{"compound": "(001) W5Ni2Rh2Ir7 surface", "space_group": "Pm, #6", "system": "spin-paired calculation", "method": "r²SCAN", "surface energy [J m-2]": 2.7}
{"compound": "(20-21) V5S8 surface", "space_group": "P3m1, #156", "method": "r²SCAN", "surface energy [J m-2]": 0.5}
{"compound": "(211) Mg6TiO8 surface", "space_group": "Fm-3m, #225", "method": "r²SCAN", "surface energy [J m-2]": 2.0}
{"compound": "Ba3Sc4O9", "space_group": "R-3", "system": "(10-17) surface", "method": "r²SCAN", "surface energy [J m-2]": 1.1}
{"compound": "(112) TlBiO3 surface", "space_group": "Pcca, #54", "method": "r2SCAN+rVV10", "surface energy [J m-2]": 0.7}
{"compound": "(130) Cs2PdTe2 surface", "space_group": "C2/m, #12", "method": "r²SCAN", "surface energy [J m-2]": 0.3}
{"compound": "Ta2NiRhBe2", "space_group": "Cmcm", "system": "(011) surface, no spin", "method": "r²SCAN", "surface energy [J m-2]": 2.4}
{"compound": "SrB2C2", "space_group": "I4/mcm", "system": "(103) surface", "method": "r²SCAN", "remark": "may be polar", "surface energy [J m-2]": 1.4}
{"compound": "(132) ScHf2ZrN5 surface", "space_group": "Cmcm, #63", "method": "r²SCAN", "surface energy [J m-2]": 1.8}
{"compound": "(001) Li2BaMgTe3 surface", "space_group": "C2/m, #12", "method": "r²SCAN", "surface energy [J m-2]": 0.3}
{"compound": "LiAl5Sb4Te2", "space_group": "Cm", "system": "(010) surface", "method": "r2SCAN+rVV10", "surface energy [J m-2]": 0.7}
{"compound": "(001) Cs3LiGe4O10 surface", "space_group": "P-42_1m, #113", "method": "r²SCAN", "surface energy [J m-2]": 0.4}
{"compound": "(110) La2InGe2 surface", "space_group": "P4/mbm, #127", "method": "r²SCAN", "surface energy [J m-2]": 0.9}
{"compound": "(101) LiCrSiO4 surface", "space_group": "Pnma, #62", "method": "r²SCAN", "surface energy [J m-2]": 1.4}
{"compound": "Sc4Se3SCl4", "space_group": "Pm", "system": "(101) surface", "method": "r2SCAN+D4", "surface energy [J m-2]": 0.3}
{"compound": "(10-1) RbKPbSnBr2Cl4 surface", "space_group": "P2_1/m, #11", "method": "r2SCAN+rVV10", "remark": "perhaps lowered by a distortion", "surface energy [J m-2]": 0.3}
{"compound": "(112) CrVO4-type InPO4 surface", "space_group": "Cmcm, #63", "method": "r2SCAN+rVV10", "surface energy [J m-2]": 0.9}
{"compound": "(001) chalcopyrite ZnSnP2 surface", "method": "r2SCAN+rVV10", "remark": "may be polar", "surface energy [J m-2]": 1.2}
{"compound": "(110) Ni2AlSi surface", "space_group": "Fm-3m, #225", "system": "spin-paired calculation", "method": "r²SCAN", "surface energy [J m-2]": 1.3}
{"compound": "Ba2RhH6", "space_group": "I4/mmm", "system": "(103) surface, another cut", "method": "r²SCAN", "surface energy [J m-2]": 0.6}
{"compound": "(001) Cd2GeS4 surface", "space_group": "I-4, #82", "system": "alternative slab cut", "method": "r²SCAN", "surface energy [J m-2]": 0.8}
{"compound": "Ge3B7As3N7", "space_group": "P-3", "system": "(0001) surface", "method": "r²SCAN", "surface energy [J m-2]": 0.0}
{"compound": "(10-11) HfBe2 surface", "space_group": "P6/mmm, #191", "method": "r²SCAN", "surface energy [J m-2]": 2.1}
{"compound": "(01-1) Bi8In3IrTa3SbO28 surface", "space_group": "P1, #1", "method": "r²SCAN", "surface energy [J m-2]": 0.8}